Computed values

Within r²SCAN, Hf$_{4}$ZrPd (P4/mmm) is found to have a DOS(E$_{F}$) (with SOC) of 0.93 per eV per atom.